DFT results

- Hf2Mo2N in Pmmm: r2SCAN meta-GGA density 12.29 g/cm³, formation energy ΔEcp relative to the most competing phases 60 meV atom⁻¹, crystal binding energy relative to isolated atoms 6.57 eV atom⁻¹, total density of states (TDOS) at EF 0.49 per eV per atom
- tungsten molybdenum nitride WMo₂N₆ in Cmcm, No. 63: r2SCAN+rVV10 density 9.01 g/cm³, formation energy ΔEcp relative to the most competing phases 32 meV atom⁻¹, crystal binding energy relative to isolated atoms 5.94 eV atom⁻¹